- AlBr<sub>4</sub>Rb (Pnma, No. 62): r2SCAN+rVV10 shifted to the HSE06 gap long-wavelength refractive index 1.71, high-frequency dielectric constant 2.91, index of refraction at 589 nm 1.73, long-wavelength birefringence 0.009, birefringence value (Δn) at λ = 589 nm 0.009, Abbe number V<sub>d</sub> 38
- ordered CuIn<sub>0.5</sub>Al<sub>0.5</sub>Se<sub>1.5</sub>S<sub>0.5</sub> (P1, No. 1): r2SCAN shifted to the HSE06 gap long-wavelength refractive index 2.67, high-frequency dielectric constant 7.11, index of refraction at 589 nm 2.95, long-wavelength birefringence 0.043, birefringence value (Δn) at λ = 589 nm 0.045, direct absorption onset at α = 1 μm⁻¹ 1.65 eV
- ordered ZrBr<sub>0.5</sub>Cl<sub>2.5</sub> (Amm2, No. 38): r2SCAN+rVV10 shifted to the HSE06 gap long-wavelength refractive index 2.71, high-frequency dielectric constant 7.32, long-wavelength birefringence 1.931, birefringence value (Δn) at λ = 589 nm 0.850, direct absorption onset at α = 1 μm⁻¹ 1.42 eV, calculated onset energy in excess of the band gap E<sub>g</sub> 0.32 eV
- C<sub>12</sub>H<sub>17</sub>NO<sub>7</sub> (C2, No. 5): r2SCAN+rVV10 shifted to the HSE06 gap long-wavelength refractive index 1.55, high-frequency dielectric constant 2.41, index of refraction at 589 nm 1.56, long-wavelength birefringence 0.056, birefringence value (Δn) at λ = 589 nm 0.059, Abbe number V<sub>d</sub> 71
- Br<sub>6</sub>MnNaTl<sub>2</sub> (P-1, No. 2): r2SCAN+U+rVV10 shifted to the HSE06 gap long-wavelength refractive index 2.36, high-frequency dielectric constant 5.55, index of refraction at 589 nm 1.90, long-wavelength birefringence 0.313, birefringence value (Δn) at λ = 589 nm 0.307, direct absorption onset at α = 1 μm⁻¹ 1.07 eV
- KTiPSe5 (C2/m): r2SCAN+rVV10 shifted to the HSE06 gap long-wavelength refractive index 2.66, high-frequency dielectric constant 7.05, index of refraction at 589 nm 3.68, long-wavelength birefringence 0.326, birefringence value (Δn) at λ = 589 nm 1.993, direct absorption onset at α = 1 μm⁻¹ 1.79 eV
- AcNb<sub>2</sub>O<sub>7</sub>Rb (P4/mmm, No. 123): r2SCAN shifted to the HSE06 gap long-wavelength refractive index 2.00, high-frequency dielectric constant 4.00, index of refraction at 589 nm 2.05, long-wavelength birefringence 0.038, birefringence value (Δn) at λ = 589 nm 0.032, Abbe number V<sub>d</sub> 31
- O<sub>5</sub>PW (P2<sub>1</sub>2<sub>1</sub>2<sub>1</sub>, No. 19): r2SCAN+U shifted to the HSE06 gap long-wavelength refractive index 2.38, high-frequency dielectric constant 5.66, index of refraction at 589 nm 0.66, long-wavelength birefringence 0.235, birefringence value (Δn) at λ = 589 nm 0.363, direct absorption onset at α = 1 μm⁻¹ 1.17 eV